According to transition-state theory on r2SCAN+rVV10, the reaction aniline → NHPh* + H* (by N-H scission, opening one of the surface's Si-O bonds) on α-cristobalite SiO2(101) with 4.9 Si-H per nm² (1.63 nm² cell, gas at 10 Pa) (remark: this method missed its lab check on sticking probabilities; with estimated vibrations) has a log10 of the prefactor of the reaction from the adsorbed state in s⁻¹ (250 °C) of 11.9 and a log10 of the rate constant of the reaction from the adsorbed state in s⁻¹ (250 °C) of -5.9.
At the transition-state theory on r2SCAN+rVV10 level, the reaction SiPh(OMe)3 → SiPh(OMe)2* + OMe* (SiPh(OMe)3 = trimethoxy(phenyl)silane) on amorphous HfO2 with 6.7 OH/nm² (10 Pa gas pressure, 1.19 nm² cell) (remark: this method missed its lab check on sticking probabilities; a lower path may exist; a proton moves first, over the path's highest saddle; includes a surface proton's move; one patch of a glass that a learned potential made; other bonds change too) shows a log10 of the prefactor of the reaction from the adsorbed state in s⁻¹ (250 °C) of 12.9 and a log10 of the rate constant of the reaction from the adsorbed state in s⁻¹ (250 °C) of 12.5.
According to transition-state theory on r2SCAN+rVV10, the reaction Si-H* + SiMe3(NMe2) → Si-SiMe3* + HNMe2 (SiMe3(NMe2) = (dimethylamino)trimethylsilane) on (0001)-oriented β-Si3N4 surface exposing 6.0 Si-H sites/nm² and 6.0 NH sites/nm² (10 Pa gas pressure, 1.50 nm² cell) (remark: this method missed its lab check on sticking probabilities; with estimated vibrations) has a log10 of the prefactor of the reaction from the adsorbed state in s⁻¹ (250 °C) of 8.7 and a log10 of the rate constant of the reaction from the adsorbed state in s⁻¹ (250 °C) of -15.0.
According to transition-state theory on r2SCAN+rVV10, the reaction Hf(NMe2)4 → Hf(NMe2)3* + NMe2* (Hf(NMe2)4 = tetrakis(dimethylamido)hafnium) at a full inhibitor layer of acetic acid (bound by AcOH → C2H3O2* + ½ H2; 7.6 per nm²) on Ru (0001), bare (10 Pa gas pressure, 1.57 nm² cell) (remark: not checked against measurements; from a constrained structure, not a true saddle; the inhibitors move aside, over an unknown barrier; with estimated vibrations) has a log10 of the prefactor of the reaction from the adsorbed state in s⁻¹ (250 °C) of 8.6 and a log10 of the rate constant of the reaction from the adsorbed state in s⁻¹ (250 °C) of -37.9.
At the transition-state theory on r2SCAN+rVV10 level, the reaction Mo(NMe2)4 → Mo(NMe2)3* + NMe2* (Mo(NMe2)4 = tetrakis(dimethylamido)molybdenum) at a full inhibitor layer of butanethiol (bound by BuSH → C4H9* + S* + ½ H2; 2.7 per nm²) on W (110), bare (10 Pa gas pressure, 1.48 nm² cell) (remark: not checked against measurements; an unconfirmed saddle; the inhibitors move aside, over an unknown barrier; with estimated vibrations) shows a log10 of the prefactor of the reaction from the adsorbed state in s⁻¹ (250 °C) of 8.6 and a log10 of the rate constant of the reaction from the adsorbed state in s⁻¹ (250 °C) of -8.1.
According to transition-state theory on r2SCAN+rVV10, the reaction O-H* + Mo(NtBu)2(NMe2)2 → O-Mo(NtBu)2(NMe2)* + HNMe2 (Mo(NtBu)2(NMe2)2 = bis(tert-butylimido)bis(dimethylamido)molybdenum) at a full inhibitor layer of ethanol (bound by EtOH + OH* → C2H5O* + H2O; 5.4 per nm²) on amorphous Al2O3 with 7.2 OH/nm² (10 Pa gas pressure, 1.11 nm² cell) (remark: not checked against measurements; a surface atom is drawn up, over an unknown barrier; an unconfirmed saddle; crowded by its periodic images; one patch of a glass that a learned potential made; the slab has a lower form; with estimated vibrations) has a log10 of the prefactor of the reaction from the adsorbed state in s⁻¹ (250 °C) of 10.2 and a log10 of the rate constant of the reaction from the adsorbed state in s⁻¹ (250 °C) of -15.6.